{"formula": "gas-phase reaction MnBr2 → MnBr + Br", "xc": "PBE0-D3(BJ)", "Mn-Br distance to the leaving ligand in the reactant [Å]": 2.317, "total Wiberg-Mayer bond order to the leaving ligand": 0.63, "relaxed force constant of the bond that breaks [N/m]": 193, "Bader charge on the leaving ligand in the reactant [e]": -0.63, "electronic dissociation energy to unrelaxed fragments [kJ/mol]": 396}